Calculated properties

Bi2SnO6 (P-31c) by HSE06 => calculated VBM–CBM gap 2.05 eV
barium iron oxide (Ba2Fe3O7) (#113) by HSE06 => calculated VBM–CBM gap 1.04 eV
magnesium cadmium zinc telluride (MgCd2ZnTe4) (#121) by HSE06 => calculated VBM–CBM gap 2.04 eV
HoNiPb5 intermetallic (#10) by r2SCAN (remark: 4f levels left out) => calculated VBM–CBM gap 0.00 eV
AlCO2N (C2/c) by HSE06 => calculated VBM–CBM gap 3.16 eV
Si2Se3 (#194) by r2SCAN+rVV10 => calculated VBM–CBM gap 0.00 eV
La2Co3 intermetallic (#64) by r2SCAN => calculated VBM–CBM gap 0.00 eV
Ni2GaAl3O8 (P4122) by r2SCAN => calculated VBM–CBM gap 2.99 eV